Calculated properties

Zn4BiTeSBr [I-4m2] was studied in PBEsol, where its average volume per atom equals 22.7 Å3/atom.
KSbTe2 [P4mm] was studied in HSE06, where its computed bandgap energy equals 0.45 eV.
Pb3S2I2 [C2/m] was studied in PBEsol (remark: doubtful), where its average ε_∞ equals 9.179 and its zero-frequency electronic refractive index (directional average) equals 3.030.
Within HSE06, Mo5Ir [Cmmm] is found to have a formation energy of 0.10 eV per atom.
ordered Sn0.25Si0.25Ge0.5 [R3m] (at a pressure of 0.5 GPa) was studied in HSE06 (remark: doubtful), where its computed bandgap energy equals 0.28 eV.
Within r2SCAN, Zr2GeSiO8 [C2/m] is found to have a lowest optical phonon frequency at Γ (imaginary shown as negative) of 66.80 cm^-1, an average ε_∞ of 4.357 and a zero-frequency electronic refractive index (directional average) of 2.087.
Within HSE06, ordered In0.2Sc0.2Al0.6N [R3m] (-2.4% [0001] uniaxial strain) is found to have a computed bandgap energy of 2.94 eV.
MoVTe4 [P-6m2] was studied in B3LYP, where its magnetic moment per atom equals 0.17 μ_B/atom.
Within PBEsol, AgPdCuSn [I-4m2] is found to have an electron-phonon resistivity at 300 K of 10.4 micro-ohm cm.
Within PBEsol, Sc2ZnAl [Pmma] is found to have a Debye temperature Θ_D from the average sound velocity of 415.1 K.
Within WC, Ba3Tl2O5Se [P4/mmm] (remark: doubtful: it includes the strain energy of another functional's geometry) is found to have a formation energy of -1.68 eV per atom.
Within vdW-DF2, B2PSb [I-42d] is found to have an average volume per atom of 15.4 Å3/atom.
Within r2SCAN, BaSrPdAg [Amm2] (+1% equibiaxial strain in (001)) is found to have an average volume per atom of 31.6 Å3/atom.
Zr2MoAu [Fm-3m] (+1% biaxial strain in the (001) plane) was studied in EAM (force field), where its lowest optical phonon frequency at Γ (imaginary shown as negative) equals 102.5 cm^-1.
GaAl2P3 [Imm2] was studied in r2SCAN, where its computed minimum direct band gap equals 2.228 eV.
Within r2SCAN, Au3ZnGa2 [P4/mmm] is found to have a formation energy of -0.09 eV per atom.
Within r2SCAN, lead tungstate (PbWO4) [Cmcm] is found to have a lowest optical phonon frequency at Γ (imaginary shown as negative) of -265.2 cm^-1, an average ε_∞ of 6.897 and a zero-frequency electronic refractive index (directional average) of 2.626. Experimentally, PbWO4 (I41/a) has an electronic permittivity of 4.3 (single crystal, in the basal plane, 293 K, infrared reflectivity oscillator fit). Experimentally, PbWO4 (stolzite, I41/a) has a refractive index of 2.2 (at 589 nm, natural mineral).
Within PET-OMAD-S (machine-learned potential), TiAuZnAl [Pmmm] is found to have an average volume per atom of 15.3 Å3/atom.
Within HSE12s, HfTeH2 [R3m] is found to have an average volume per atom of 13.5 Å3/atom.
Within r2SCAN, CaP4 [P21/c] is found to have a directional harmonic mean hole mass ⟨1/m_h*⟩⁻¹ of 0.577 mₑ.
Within MACE-MPA-0 (machine-learned potential), La3YO [Pm-3m] (at a pressure of 1 GPa) is found to have a lowest optical phonon frequency at Γ (imaginary shown as negative) of 59.17 cm^-1.
BaFeRhP2 [I-4m2] was studied in PET-OMat-S (machine-learned potential), where its formation energy equals -0.90 eV per atom.
Within PBEsol, Na2PbCdCl6 [R3] (+0.5% [1-100] uniaxial strain) (remark: without LO-TO splitting) is found to have a highest optical phonon frequency at Γ of 245 cm^-1.
AgInZrSe3 [P21/m] was studied in AM05, where its directional harmonic mean hole mass ⟨1/m_h*⟩⁻¹ equals 0.393 mₑ.